First-principles data

With r2SCAN+rVV10 on rev-vdW-DF2 geometries, we obtain for an ordered monolayer of the sulfonic acid C12H26O3S (R-SO3H → RSO3* + H*, R = dodecyl, H* on a surface anion) on clean monoclinic ZrO₂(1̄11) (remark: this kind of calculation missed its lab check) a more stable of the coverages 2.25 and 4.51 by energy per molecule of 2.25 molecules/nm².
Calculations on F on O's site in a stack of orthorhombic Hf0.5Zr0.5O2 between W(001) electrodes with 6.0 more O per nm² (d = 1.9 Å from the electrode's outermost plane, interface 2, 1 Hf + 2 W coordination, 7.5×10¹³ cm^-2) with PBEsol (remark: one site in one model; not checked against measurements) yield a defect formation energy for electrons exchanged with the electrode Fermi level, with respect to F₂ and O₂ molecules of -0.05 eV.
Calculations on a Zn atom (neighbours O at 1.97, 2.01, 2.05 and 2.06 Å; nearest metal Zn at 2.79 Å; 4.61 Å from the defect) at an O vacancy (charge +1; the missing O was bonded to 1 Ga and 3 Zn; nearest metals Ga at 1.9 Å, Zn at 2.1 Å, Zn at 2.8 Å, Zn at 3.1 Å and Ga at 3.3 Å) in amorphous InGaZnO4 (cooled at 3 K/ps) with r2SCAN (remark: a learned potential made the glass; it may ionize in a larger cell; this form is never the stable one in HSE06) yield a site-projected s spin magnetisation (PAW sphere) of 0.003 electrons, a n_p↑ − n_p↓ within the atomic PAW sphere of 0.002 electrons and a d-projected spin population within the atomic PAW sphere of 0.002 electrons.
With CCSD(T)//ωB97X-D3(BJ), we obtain for the gas-phase dissociative electron attachment e⁻ + SbH2 → SbH⁻ + H (remark: not checked against measurements) a minimum energy thermochemically required for the reaction at 0 K of 1.35 eV.
Calculations on B on Si's site at the extrinsic stacking fault on (111) in Si (space group Fd-3m) (charge 0, with its carrier, as in a heavily doped crystal, relative to its site in the bulk) with PBEsol on rescaled r2SCAN geometries (VASP) (remark: not checked against measurements) yield an E_seg (cubic stacking, 1.2 Å from the fault midplane) of -0.039 eV and an E_site at d = 2.0 Å from the fault center (hexagonal layer) of -0.011 eV.
With r2SCAN on r2SCAN+rVV10 geometries, we obtain for a free-standing TiO₂(001) thin film (rutile, P42/mnm, 10 cation layers) (2×2 slab, coverage of 8 H₂O per 84 Å² on each face) (remark: not checked against measurements; these methods wrongly put other TiO2 phases below rutile) an E − E(bulk P42/mnm rutile + free H₂O) at 0 K of -78.4 meV per cation.
Calculations on interstitial O at the asymmetric 61.9° grain boundary (1 -5 5)/(-7 -1 1) (Σ17) in fluorite CoSi2 (site ranked 70 of 77 from the most stable by a learned potential, 0.99 solute atoms per nm²) with PBEsol (remark: not checked against measurements; may depend on the cell's size) yield a solute segregation energy with respect to its preferred site in bulk CoSi₂ (negative = favourable) of 0.70 eV.
Calculations on P-4m2 Si₃Ge with 7.5×10²⁰ As atoms/cm³ occupying 2.08% of the Si positions (ordered alloy, periodic array of neutral dopants, site beside 2 Si and 2 Ge, at the undoped r2SCAN lattice, site symmetry mm2, no spin-orbit coupling) with HSE06 on r2SCAN geometries (remark: not checked against measurements; another form is close in energy, and other methods may prefer it) yield an electron–dopant scattering potential (rms matrix element × cell volume) for states 0.57 Å⁻¹ apart and 0.21 eV from the band edge of 18 eV Å³.
With RPBE//rev-vdW-DF2, we obtain for the reaction N(CH3)2* → CH3NCH2* + H* on Al-terminated Al3Ta(110) an activation energy from the adsorbed reactant of 1.33 eV.
Calculations on a Cl atom (in BCl2; bonded to B, and to Ir of the surface) of reacted BCl3 (split into BCl2 (on Ir) and Cl (on Ir)) on adsorbate-free Ir(111) (areal coverage of 0.98 per square nanometer) with r2SCAN on r2SCAN+rVV10 geometries (remark: other products may be lower) yield a ground-state q_Bader(Cl) of -0.59 e, an atoms-in-molecules (AIM) charge on Cl with the core vacancy present and its charge counted of -0.05 e and a Bader electrons gained by the adsorbate upon core-hole creation (overestimates the charge transfer) of 0.68.
With r2SCAN, we obtain for the antipolar Pbca phase of HfO₂ with Mg substituted on 3.12% of the cation sites and 1.56% of the O sites vacant for charge compensation (epitaxially strained to the (001) plane of the polar phase at -1% biaxial strain, in its own lowest-energy orientation, single Hf₃₁MgO₆₃ SQS) (remark: not checked against measurements) a relative energy with respect to the ferroelectric Pca2_1 film of -18.7 meV per formula unit.
Calculations on a Ga atom (bonded to 5 O at 1.90 to 2.02 Å) in In-Ga-Zn oxide (amorphous, 1:2:1 metal atomic ratio) (defect-free, melt-quenched sample 4) with r2SCAN (remark: such values missed their lab check; a learned potential made the glass) yield a ⁷¹Ga quadrupolar coupling constant C_Q of -13.8 MHz and a η (EFG) of 0.86.